Computed values

| Formula | Symmetry | Theory | Result |
|---|---|---|---|
| Nb₅TaC₃N₃ | P3m1, trigonal | HSE06 | density of states within about 0.4 eV of the Fermi level 0.328 states/eV per atom |
| Ba₂Zn₂Al | C2/m, monoclinic | SOGGA | density of states within about 0.4 eV of the Fermi level 0.666 states/eV per atom |
| tungsten semicarbide | I4/mcm, tetragonal | r²SCAN | density of states within about 0.4 eV of the Fermi level 0.478 states/eV per atom; highest zone-centre vibration of the computed cell 676.7 cm⁻¹ |
| Sc₂MnNiAu₈ | I4/mmm, tetragonal | PBEsol | density of states within about 0.4 eV of the Fermi level 0.507 states/eV per atom; spin polarisation near the Fermi level -12.15 %; largest spin moment on one atom 3.881 μB |